LDA+U predicts that TlCoCl3 (space group P63/mmc) (-2.4% equibiaxial strain in (10-10)) has a net magnetic moment of 0.60 μB per atom.
PBEsol gives MoNi (space group Pmma) a density of states within about 0.2 eV of the Fermi level of 0.894 states/eV per atom.